First-principles data

Q: What does HSE06 give for Cd3IrO6 [P-31c, #163]?
A: The computed energy gap is 1.6 eV.